First-principles data

[DFT-PBEsol] tetragonal intermetallic TiNi15Al4 (space group No. 123), (110)-plane biaxial strain: +1.5%: energy relative to the unstrained cell = 5.781 meV/atom, mean in-plane stress, positive in tension = 5.639 GPa
[PET-OMat-S (machine-learned potential)] tetragonal ZnV2O4, +2.4% uniaxial deformation along [110], cell otherwise fixed (remark: doubtful): energy relative to the unstrained cell = 4.118 meV/atom, uniaxial stress, positive in tension = 4.747 GPa
[DFT-PBE] orthorhombic tridymite (SiO2) (space group No. 20), (001)-plane biaxial strain: -2%: energy relative to the unstrained cell = 2.984 meV/atom, mean in-plane stress, positive in tension = -1.362 GPa
[DFT (LDA)] orthorhombic ordered PbZr0.5Ti0.5O3 (space group No. 25), under +2.25% shear between [100] and [001]: energy relative to the unstrained cell = -0.641 meV/atom, shear stress = 0.255 GPa
[DFT-PBEsol] corundum-type Mg4Ta2O9, (11-20)-plane biaxial strain: -2.4%: energy relative to the unstrained cell = 12.19 meV/atom, mean in-plane stress, positive in tension = -7.530 GPa
[MS2] ZnTe (zinc telluride), (001)-plane biaxial strain: +2.4%: energy relative to the unstrained cell = 6.431 meV/atom, mean in-plane stress, positive in tension = 1.513 GPa
[r2SCAN+D3(BJ)] tetragonal ordered InP0.2As0.8 (space group No. 119), (001)-plane biaxial strain: +4.5%: energy relative to the unstrained cell = 25.43 meV/atom, mean in-plane stress, positive in tension = 3.170 GPa
[DFT-PBE] tetragonal ordered Hf0.5Ti0.5SiO4 (space group No. 119), (001)-plane biaxial strain: -2.4% (remark: doubtful): energy relative to the unstrained cell = 14.83 meV/atom
[PET-MAD-S 1.6+D3(BJ) (machine-learned potential)] tetragonal ordered InP0.8As0.2 (space group No. 119), (001)-plane biaxial strain: -0.75%: energy relative to the unstrained cell = 0.710 meV/atom, mean in-plane stress, positive in tension = -0.592 GPa
[GFN1-xTB (tight binding)] rhombohedral ordered AlP0.5As0.5 (space group No. 160), +3.6% (0001) biaxial strain, out-of-plane dimension fixed: energy relative to the unstrained cell = 26.02 meV/atom, mean in-plane stress, positive in tension = 4.934 GPa
[MACE-MPA-0 (machine-learned potential)] orthorhombic K2GeAs2 (space group No. 72), +3% (001) biaxial strain, out-of-plane dimension fixed: energy relative to the unstrained cell = 9.485 meV/atom, mean in-plane stress, positive in tension = 1.417 GPa
[SevenNet-0 (machine-learned potential)] rhombohedral NaNbO3 (sodium niobium oxide) (space group No. 160), +1.5% (0001) biaxial strain, out-of-plane dimension fixed: energy relative to the unstrained cell = 5.347 meV/atom, mean in-plane stress, positive in tension = 4.209 GPa
[PET-MAD-S 1.6 (machine-learned potential)] SnGeSi2O8 (space group Pmmm), +1% biaxial strain in the (001) plane: energy relative to the unstrained cell = 4.138 meV/atom, mean in-plane stress, positive in tension = 6.969 GPa
[DFT-PBEsol] rhombohedral ordered InP0.4As0.6 (space group No. 160), (11-20)-plane biaxial strain: -0.75%: energy relative to the unstrained cell = 1.090 meV/atom, mean in-plane stress, positive in tension = -0.853 GPa
[PET-MAD-S 1.6+D3(BJ) (machine-learned potential)] orthorhombic TaIrS4 (tantalum iridium sulfide) (space group No. 31), (001)-plane biaxial strain: +1.6%: energy relative to the unstrained cell = 6.328 meV/atom, mean in-plane stress, positive in tension = 3.242 GPa
[CHGNet 0.3.0 (machine-learned potential)] monoclinic ordered Hf0.5Zr0.5O2 (space group No. 7), (001)-plane biaxial strain: -2.4%: energy relative to the unstrained cell = 14.48 meV/atom, mean in-plane stress, positive in tension = -8.373 GPa
[DFT (LDA)] monoclinic ordered CdS0.625Se0.375 (space group No. 6), +1% uniaxial deformation along [001], cell otherwise fixed: energy relative to the unstrained cell = 0.497 meV/atom, uniaxial stress, positive in tension = 0.874 GPa
[MACE-MPA-0 (machine-learned potential)] CaMgHfGe2 (space group Cmmm), -1% biaxial strain in the (001) plane: energy relative to the unstrained cell = 1.623 meV/atom, mean in-plane stress, positive in tension = -1.262 GPa
[DFT (r2SCAN)] tiemannite (HgSe), (001)-plane biaxial strain: -0.75%: energy relative to the unstrained cell = 0.341 meV/atom, mean in-plane stress, positive in tension = -0.261 GPa
[MS2] orthorhombic Cu3CoNi2P3 (copper cobalt nickel phosphide) (space group No. 38), (010)-plane biaxial strain: -0.5% (remark: doubtful: it includes the strain energy of another functional's geometry): energy relative to the unstrained cell = -1.453 meV/atom
[DFT-PBE] orthorhombic ordered Cd0.5Zn0.5O (space group No. 26), uniaxial strain ε = +1% along [001]: energy relative to the unstrained cell = 0.406 meV/atom, uniaxial stress, positive in tension = 0.994 GPa
[PET-OMat-S (machine-learned potential)] monoclinic intermetallic FePt3Ni2 (space group No. 10), (001)-plane biaxial strain: +0.8%: energy relative to the unstrained cell = 2.324 meV/atom, mean in-plane stress, positive in tension = 0.228 GPa
[CHGNet 0.3.0 (machine-learned potential)] Ba2SnTiO6 (space group P4/mmm), -1% biaxial strain in the (110) plane: energy relative to the unstrained cell = 2.470 meV/atom, mean in-plane stress, positive in tension = -2.859 GPa
[r2SCAN+D3(BJ)] triclinic BiSbSeTe2 (space group No. 1), under +2.25% shear between [100] and [001]: energy relative to the unstrained cell = 1.256 meV/atom, shear stress = 0.554 GPa